Relaxed structures from a DFT study of the aqueous equilibrium [Y(C3H2O4)(H2O)5]⁺ + C3H2O4²⁻ ⇌ [Y(C3H2O4)2(H2O)5]⁻; ligand, in any protonation state: malonate

They can include metastable forms and fragments. Learned potentials proposed many of the starting structures.

A dissolved species (6 C, 16 H, 14 O and 1 Y atoms, charge -1, singlet), relaxed in B3LYP-D4 in a continuum of water:
37
pbc="F F F"
Y 0.81 0.016 -0.162
O 0.423 -1.917 -1.392
C -0.091 -2.075 -2.549
O 0.351 -1.513 -3.58
C -1.293 -3.002 -2.653
C -2.206 -2.973 -1.421
O -2.557 -1.827 -0.978
O -2.582 -4.058 -0.925
H -1.885 -2.727 -3.539
H -0.918 -4.025 -2.813
O -2.901 1.872 2.648
C -1.661 1.787 2.788
O -1.053 0.714 3.124
C -0.794 3.027 2.551
C 0.205 2.826 1.417
O -0.136 2.02 0.485
O 1.298 3.436 1.433
H -1.428 3.889 2.289
H -0.244 3.278 3.469
O 1.671 0.482 -2.367
O 1.356 0.075 2.217
O -0.859 -1.145 1.119
O -1.236 0.416 -1.435
O 2.739 -1.426 0.072
O 2.715 1.531 0.117
H 3.197 -1.447 0.927
H -1.198 -0.589 1.859
H 2.353 2.363 0.522
H 1.259 -0.192 -2.977
H 2.08 0.663 2.478
H -1.717 1.141 -1.009
H 2.577 -2.353 -0.166
H -1.821 -0.394 -1.351
H 3.138 1.798 -0.713
H 1.484 1.353 -2.749
H 0.544 0.387 2.711
H -1.619 -1.411 0.554

A dissolved species (6 C, 14 H, 13 O and 1 Y atoms, charge -1, singlet), relaxed in B3LYP-D4 in a continuum of water:
34
pbc="F F F"
Y 0.273 0.581 -0.358
O 0.013 -3.267 -1.358
C -0.512 -4.085 -0.531
O -0.712 -5.295 -0.772
C -0.969 -3.563 0.847
C -0.316 -2.257 1.253
O -0.778 -1.189 0.733
O 0.664 -2.274 2.042
H -0.78 -4.344 1.595
H -2.058 -3.413 0.772
O -1.863 1.354 -0.045
C -2.386 2.25 0.705
O -3.59 2.569 0.662
C -1.471 2.94 1.718
C -0.193 3.528 1.117
O 0.523 2.759 0.386
O 0.109 4.709 1.376
H -2.023 3.716 2.259
H -1.155 2.167 2.44
O 1.763 -1.263 -0.976
O 1.388 0.264 1.752
O 2.569 1.382 -0.784
O 0.05 1.889 -2.415
O -0.878 -0.777 -2.038
H 1.23 -2.097 -1.052
H 2.477 -1.452 -0.349
H 2.341 0.439 1.794
H 1.251 -0.696 1.997
H 2.584 2.351 -0.725
H 2.973 1.162 -1.638
H 0.435 2.778 -2.35
H 0.399 1.516 -3.24
H -0.691 -1.729 -1.839
H -0.669 -0.653 -2.976

A dissolved species (6 C, 12 H, 12 O and 1 Y atoms, charge -1, singlet), relaxed in B3LYP-D4 in a continuum of water:
31
pbc="F F F"
Y 0.273 0.004 -0.276
O 2.259 -0.787 -1.145
C 3.44 -0.947 -0.677
O 4.411 -1.306 -1.371
C 3.651 -0.712 0.821
C 3.096 0.609 1.353
O 1.866 0.872 1.11
O 3.841 1.357 2.013
H 4.715 -0.796 1.063
H 3.109 -1.519 1.345
O -5.37 1.422 1.581
C -4.203 1.077 1.279
O -3.256 0.932 2.109
C -3.931 0.81 -0.22
C -2.489 0.464 -0.481
O -1.65 1.387 -0.739
O -2.089 -0.731 -0.356
H -4.219 1.709 -0.782
H -4.582 -0.02 -0.531
O -0.174 -0.828 -2.512
O 0.373 -2.253 0.524
O 1.039 1.917 -1.547
O -0.706 0.247 1.906
H 0.575 -1.302 -2.906
H -0.944 -1.41 -2.611
H 0.876 -2.903 0.009
H -0.457 -2.692 0.772
H 1.937 1.851 -1.908
H 0.478 2.196 -2.288
H -0.2 0.838 2.483
H -1.669 0.514 1.985

A dissolved species (6 C, 18 H, 15 O and 1 Y atoms, charge -1, singlet), relaxed in B3LYP-D4 in a continuum of water:
40
pbc="F F F"
Y -0.07 -0.063 0.018
O -1.899 1.181 0.755
C -2.959 0.978 1.436
O -2.955 0.594 2.628
C -4.277 1.171 0.69
C -4.242 0.209 -0.505
O -4.325 -1.027 -0.24
O -4.046 0.68 -1.658
H -4.345 2.211 0.341
H -5.121 0.938 1.35
O 5.853 -0.19 0.784
C 4.644 -0.139 0.474
O 3.686 -0.38 1.282
C 4.301 0.281 -0.971
C 2.949 -0.229 -1.435
O 1.924 0.448 -1.102
O 2.893 -1.305 -2.084
H 5.1 -0.069 -1.637
H 4.298 1.382 -0.977
O -1.345 0.312 -2.086
O 0.313 -1.863 -1.726
O 1.426 -1.813 0.875
O 1.426 1.103 1.583
O -0.53 -0.579 2.468
O -1.739 -1.83 0.097
O 0.025 2.346 -0.706
H -1.025 1.145 -2.465
H -2.321 0.436 -1.986
H 1.268 -1.747 -1.994
H -0.21 -1.527 -2.472
H 1.57 -2.54 0.251
H 2.319 -1.401 1.013
H 1.116 0.813 2.456
H 2.317 0.682 1.472
H -0.573 -1.524 2.673
H -1.416 -0.2 2.702
H -2.697 -1.605 -0.013
H -1.54 -2.477 -0.597
H -0.656 2.82 -0.203
H 0.864 2.781 -0.491

A dissolved species with 12 outer waters (6 C, 38 H, 25 O and 1 Y atoms, charge -1, singlet), relaxed in B3LYP-D4 in a continuum of water:
70
pbc="F F F"
Y 0.58 0.192 0.317
O 0.19 -3.729 -0.454
C -0.762 -4.293 0.164
O -1.432 -5.251 -0.304
C -1.131 -3.826 1.578
C -0.535 -2.49 1.979
O -0.834 -1.479 1.254
O 0.218 -2.425 2.98
H -0.815 -4.609 2.283
H -2.228 -3.758 1.633
O -1.57 1.056 0.092
C -2.268 1.849 0.81
O -3.471 2.099 0.582
C -1.593 2.511 2.008
C -0.238 3.123 1.67
O 0.628 2.393 1.108
O -0.029 4.33 1.969
H -2.261 3.256 2.452
H -1.41 1.714 2.749
O 1.974 -1.809 0.184
O 1.157 0.027 2.638
O 2.95 0.96 0.245
O 0.949 1.405 -1.763
O -0.098 -1.175 -1.533
H 1.397 -2.605 0.055
H 2.633 -2.03 0.891
H 2.105 0.153 2.858
H 0.898 -0.89 2.931
H 2.969 1.892 -0.092
H 3.351 0.437 -0.484
H 1.452 2.24 -1.638
H 0.092 1.623 -2.206
H -0.179 -2.126 -1.313
H -0.62 -1.011 -2.353
O -1.857 5.95 3.203
H -1.358 6.754 3.408
H -1.203 5.355 2.761
O 3.797 -2.332 2.125
H 4.631 -2.671 1.765
H 3.995 -1.412 2.415
O 3.206 -0.638 -2.054
H 2.799 -1.258 -1.411
H 2.462 -0.064 -2.312
O -1.595 -5.226 -2.985
H -0.721 -5.042 -3.361
H -1.442 -5.292 -2.002
O -4.483 0.356 -1.236
H -4.123 1.042 -0.613
H -4.069 0.564 -2.088
O 2.11 5.382 0.69
H 1.329 5.016 1.187
H 1.78 6.181 0.251
O -3.195 -1.922 -0.283
H -3.601 -1.072 -0.569
H -2.362 -1.69 0.18
O 2.744 3.373 -1.005
H 2.523 4.15 -0.425
H 3.473 3.659 -1.575
O -3.116 -2.903 -2.858
H -3.092 -2.647 -1.904
H -2.575 -3.725 -2.927
O -1.639 1.676 -2.627
H -1.802 1.434 -1.689
H -1.728 0.826 -3.11
O -1.655 -0.86 -3.76
H -2.236 -1.639 -3.522
H -1.226 -1.084 -4.599
O 3.907 0.344 2.698
H 3.743 0.708 1.794
H 4.511 0.955 3.146

A dissolved species with 12 outer waters (6 C, 36 H, 24 O and 1 Y atoms, charge -1, singlet), relaxed in B3LYP-D4 in a continuum of water:
67
pbc="F F F"
Y 0.718 -0.386 -0.747
O 2.684 -1.456 -1.444
C 3.918 -1.242 -1.173
O 4.818 -1.283 -2.037
C 4.267 -0.898 0.267
C 3.632 0.424 0.703
O 2.388 0.576 0.491
O 4.351 1.288 1.253
H 5.353 -0.857 0.4
H 3.849 -1.684 0.917
O -4.973 0.799 1.255
C -3.765 0.709 0.907
O -2.802 0.631 1.719
C -3.476 0.723 -0.602
C -2.069 0.28 -0.913
O -1.184 1.115 -1.273
O -1.746 -0.933 -0.744
H -3.653 1.743 -0.971
H -4.192 0.05 -1.096
O 0.051 -1.444 -2.818
O 0.633 -2.451 0.393
O 1.546 1.153 -2.362
O -0.167 0.352 1.38
H 0.635 -2.157 -3.167
H -0.836 -1.827 -2.733
H 0.951 -3.26 -0.085
H -0.259 -2.681 0.759
H 2.31 0.882 -2.928
H 1.722 2.073 -2.045
H 0.18 1.234 1.669
H -1.155 0.428 1.476
O -0.695 3.604 -0.226
H -0.386 3.393 0.683
H -0.984 2.737 -0.593
O -2.445 -1.472 3.526
H -2.668 -0.672 3.003
H -1.478 -1.393 3.683
O -1.969 -2.883 1.146
H -2.136 -2.171 0.489
H -2.178 -2.468 2.014
O 1.8 3.664 -1.291
H 1.92 4.406 -1.901
H 0.863 3.735 -0.958
O 0.37 -1.228 3.578
H 0.281 -0.687 2.757
H 0.728 -2.075 3.273
O 2.976 3.669 1.269
H 2.673 3.735 0.337
H 3.499 2.827 1.297
O 3.602 0.304 -3.988
H 3.205 -0.215 -4.703
H 4.076 -0.355 -3.429
O -5.486 0.783 3.943
H -5.298 0.797 2.971
H -6.421 1.027 4.015
O 1.494 -4.66 -0.953
H 0.781 -5.308 -1.056
H 1.675 -4.329 -1.862
O 0.556 2.857 2.152
H 1.475 3.175 1.933
H 0.374 3.14 3.06
O 2.015 -3.253 -3.281
H 2.575 -3.399 -4.057
H 2.468 -2.57 -2.721
O -6.969 1.126 -0.584
H -6.248 1.005 0.082
H -7.772 1.254 -0.058

A dissolved species with 12 outer waters (6 C, 40 H, 26 O and 1 Y atoms, charge -1, singlet), relaxed in B3LYP-D4 in a continuum of water:
73
pbc="F F F"
Y 0.831 0.467 -0.239
O 0.556 -1.405 -1.624
C 0.393 -1.576 -2.865
O 1.222 -1.175 -3.73
C -0.86 -2.3 -3.344
C -1.873 -2.557 -2.233
O -2.368 -1.532 -1.658
O -2.165 -3.741 -1.938
H -1.326 -1.673 -4.12
H -0.553 -3.241 -3.824
O -2.538 2.616 2.298
C -1.351 2.943 2.596
O -0.633 2.304 3.416
C -0.726 4.135 1.879
C 0.167 3.635 0.749
O -0.086 2.479 0.295
O 1.093 4.363 0.308
H -1.503 4.772 1.43
H -0.129 4.746 2.569
O 1.838 1.195 -2.277
O 1.071 0.438 2.157
O -0.923 -0.892 0.701
O -1.149 0.88 -1.636
O 2.832 -0.777 0.072
O 2.754 2.124 0.184
H 2.777 -1.584 0.651
H -1.59 -0.521 1.34
H 2.371 3.03 0.144
H 1.631 0.623 -3.041
H 1.959 0.726 2.471
H -1.812 1.454 -1.181
H 3.189 -1.082 -0.799
H -1.629 0.025 -1.779
H 3.383 2.073 -0.552
H 1.619 2.136 -2.499
H 0.435 1.034 2.612
H -1.451 -1.256 -0.04
O -4.328 -1.352 0.302
H -3.874 -0.866 1.023
H -3.665 -1.398 -0.426
O 1.228 3.825 -2.471
H 1.225 4.068 -1.517
H 1.898 4.396 -2.876
O -2.864 -0.024 2.326
H -2.786 0.967 2.422
H -2.818 -0.388 3.223
O 1.822 3.274 4.256
H 2.471 2.709 3.794
H 0.946 2.952 3.936
O -3.617 -4.097 0.34
H -3.108 -3.982 -0.506
H -3.955 -3.192 0.517
O 0.059 -2.921 2.337
H -0.298 -2.226 1.741
H -0.559 -3.685 2.246
O 3.512 1.554 2.736
H 3.473 1.804 1.784
H 4.322 1.035 2.853
O 2.656 -2.965 1.641
H 3.157 -2.835 2.46
H 1.703 -3.016 1.925
O -1.736 -5 2.072
H -2.457 -4.66 1.476
H -2.177 -5.203 2.911
O -3.158 2.327 -0.386
H -3.926 1.735 -0.379
H -2.951 2.48 0.566
O 3.688 -1.532 -2.43
H 4.355 -0.92 -2.777
H 2.875 -1.347 -2.955
O 0.839 -1.655 -6.395
H 1.615 -1.27 -6.829
H 0.978 -1.478 -5.432
